DFT results

Within r²SCAN+rVV10, Na₂MnZr₂Se₆ (C2/m, #12) is found to have an E(VB) − E(VB−1) in the spin channel of the valence-band maximum of 0.07 eV.